Calculated properties

## TaRuCoAl [P4mm, #99], under 2 GPa pressure
DFT-PBE results
density of states within about 0.2 eV of the Fermi energy: 0.566 states/eV per atom
mean magnitude of the group velocity on the Fermi surface: 3.324 10⁵ m/s

## CoNi2Ge6 [Immm, #71], fixed CoNi2Si6 cell
DFT (LDA) results
density of states within about 0.2 eV of the Fermi energy: 0.240 states/eV per atom

## ZrSnTe4, 2D form, uniaxial strain εxx = +2.4%, x ∥ shortest lattice vector
DFT-PBE results
density of states within about 0.2 eV of the Fermi energy: 0.324 states/eV per atom
ΔE vs. the undeformed cell: 3.538 meV per atom
2D uniaxial stress σ (positive in tension): 0.942 N/m

## ordered GaP0.5Sb0.5 [R3m, #160]
r2SCAN+D3(BJ) results
density of states within about 0.2 eV of the Fermi energy: 0.020 states/eV per atom

## CaZn2Sb2 [I4/mmm, #139], under 4 GPa pressure
revPBE results
density of states within about 0.2 eV of the Fermi energy: 0.300 states/eV per atom

## bismuth ferrite (BiFeO3) [R3c, #161], (10-10)-plane biaxial strain: +2%, cell clamped out of plane
DFT (r2SCAN) results
density of states within about 0.2 eV of the Fermi energy: 0.323 states/eV per atom
spin polarization ratio near the Fermi energy: -34.34 %
largest atomic spin magnetic moment: 3.673 Bohr magnetons
observed: unstrained BiFeO3 (perovskite, R3c): ordered moment 3.7 μB (for Fe, neutron diffraction)

## WC2 [P6222, #180]
PW91 results
density of states within about 0.2 eV of the Fermi energy: 0.316 states/eV per atom

## WVC2 [Pmm2, #25], +3% isotropic strain within the (001) plane
DFT-PBEsol results
density of states within about 0.2 eV of the Fermi energy: 0.738 states/eV per atom
mean magnitude of the group velocity on the Fermi surface: 3.026 10⁵ m/s
ΔE vs. the undeformed cell: 36.68 meV per atom
average in-plane stress (tensile positive): 19.65 GPa

## C15 MgCu2, under 15 GPa pressure
DFT (LDA) results
density of states within about 0.2 eV of the Fermi energy: 0.403 states/eV per atom

## tetragonal SRO [I4/mcm, #140]
DFT-PBEsol results
density of states within about 0.2 eV of the Fermi energy: 0.506 states/eV per atom
spin polarization ratio near the Fermi energy: -22.86 %
largest atomic spin magnetic moment: 0.935 Bohr magnetons
observed: SrRuO3 (perovskite, Pnma): ordered moment 1.4 μB (for Ru, neutron diffraction)

## CaFe2HfO6 [R32]
DFT-PBEsol results
density of states within about 0.2 eV of the Fermi energy: 0.488 states/eV per atom
spin polarization ratio near the Fermi energy: -67.00 %
largest atomic spin magnetic moment: 2.519 Bohr magnetons

## Ni3Cu3Sn2 [R3m, #160], under 1.5 GPa pressure
DFT-PBEsol results
density of states within about 0.2 eV of the Fermi energy: 0.447 states/eV per atom